Task: estimate the r2SCAN+U result for monoclinic SrV₃O₈ in C2/m.
Answer: atomic volume 14 Å³ per atom

Task: estimate the r2SCAN meta-GGA result for triclinic Fe₁₅Pt₄₀In in P1.
Answer: ρ 17.56 g/cc, E_compound − E_competing phases 75 meV atom⁻¹, atomisation energy per atom 5.59 eV/atom and D(EF) 0.65 per eV per atom

Task: estimate the r2SCAN meta-GGA result for the (112) surface of La3Cu4Si4 in Immm.
Answer: WF 3.5 eV

Task: estimate the r2SCAN (on a learned potential's structures, which DFT didn't relax again where its forces were small, with any size correction from that potential's own relaxations) result for orthorhombic Sr₄AlTaO₈ in Cmmm (ion: O, by: vacancy, directions: 1).
Answer: O vacancy migration barrier along the lowest-energy path 1.05 eV

Q: What does r2SCAN meta-GGA give for monoclinic Lu₂Hf₂O₇ in C2/m?
A: The formation energy from the elements is -3.7 eV/atom.

Task: estimate the r2SCAN+rVV10 result for tetragonal Al₂SbAs in P4̄m2.
Answer: net spin moment 0.0 μB per atom

Task: estimate the r2SCAN+rVV10 result for trigonal Mn₂ZrSe₆ in P3̄m1.
Answer: ρ 5.53 g/cc, E_compound − E_competing phases 27 meV atom⁻¹, atomisation energy per atom 4.20 eV/atom and D(EF) 0.21 per eV per atom

Q: What does r2SCAN meta-GGA give for hexagonal CaB₂C₆ in P6/mmm?
A: The atomic volume is 11 Å³ per atom.

Q: What does HSE06 with spin-orbit coupling where it matters, at 300 K give for cubic Y₃InO₆ in Ia3̄ (carriers: electrons)?
A: The HSE06 electron DOS mass is 0.38 m0.

Q: What does r2SCAN meta-GGA give for monoclinic Cd₂₄Zn₇VO₃₂ in Cm?
A: The maximum local magnetic moment is 0.73 μ_B, the μ0M is 0.01 T, the unsigned degree of spin polarisation at EF is 6 % and the FM stabilisation energy against the most favourable competing order is 6 meV per magnetic atom.

Task: estimate the r2SCAN+rVV10 result for the (010) orthorhombic Ag₈CrSn₃Te₄S₈ surface in Fmm2.
Answer: surface energy γ 0.4 J m-2

Q: What does r2SCAN+rVV10 give for tetragonal Li₃BN₂ in P4₂/mnm?
A: The net spin moment is 0.0 μB per atom.

Q: What does a fit to the RPA's screening (on r2SCAN's bands) give for tetragonal Rb₂ZnSnTe₄ in I4̄2m?
A: The inverse range of the dielectric screening is 1.12 Å⁻¹.

Q: What does r2SCAN meta-GGA give for orthorhombic Sn₂Te₃ in Pnma?
A: The ρ is 6.01 g/cc, the E_compound − E_competing phases is 38 meV atom⁻¹ and the atomisation energy per atom is 2.85 eV/atom.

Task: estimate the r2SCAN meta-GGA result for orthorhombic Nd₄O₄Se₃ in Amm2 (remark: 4f moments left out).
Answer: net spin moment 0.0 μB per atom

Task: estimate the r2SCAN+U result for triclinic Sr₈Y₃Cu₈Nb₄O₂₉(BO₃) in P1.
Answer: K0 124 GPa